formula & symmetry & system & method & remark & result & observed \\
\hline
Pr2RuFeSi2 & P-4m2 & - & GGA-PBEsol & doubtful & density ρ 7.402 g/cc; mean nearest-neighbour (NN) spacing 2.568 Å; lattice constant a 4.079 Å; unit-cell parameter c 6.674 Å; average distance from the Pr site to its 10 nearest neighbors 3.069 Å & - \\
TlGaBi2 & P4/mmm & +1.6% uniaxial deformation along [100], cell otherwise fixed & GGA-PBEsol & doubtful & average v_F 6.287 10⁵ m/s & - \\
SiWO5 & I4mm & - & GGA-PBE & - & lowest optical phonon frequency at Γ (imaginary shown as negative) -196.5 cm-1 & - \\
HfTe2 & P-3m1 & - & PBE+D3(BJ) & - & bulk elastic modulus 33 GPa & - \\
Ta3Al & Pm-3n & - & PET-OMAD-S (machine-learned potential) & - & G_VRH 65.65 GPa; E_Hill 174.3 GPa; elastic stiffness c11 308.4 GPa; elastic stiffness c12 98.56 GPa; elastic stiffness c44 47.52 GPa; polycrystalline Poisson's ratio ν (Hill average) 0.328 & - \\
zinc-blende Si0.5Ge0.5 & F-43m & - & r²SCAN & - & calculated VBM–CBM gap 0.77 eV & Si0.5Ge0.5 (alloy, amorphous): optical gap 1.45 eV (film, hydrogenated a-Si,Ge:H, about 50 at.% Ge, glow discharge, Tauc plot) \\
NbIr & P4/mmm & - & GGA-PBEsol & - & density of states N(E) averaged over approximately E_F ± 0.2 eV 0.803 states/eV per atom; average v_F 6.271 10⁵ m/s; intraband plasma frequency ω_p (isotropic average) 7.963 eV; ω_p (basal plane) 8.008 eV; free-carrier plasma energy in the c direction 7.874 eV; ρ × λ (directional average) 5.699 10⁻¹⁶ Ω m² & - \\
BaSrAl8 & Cmmm & - & SevenNet-0 (machine-learned potential) & - & enthalpy of formation -0.25 eV atom⁻¹ & - \\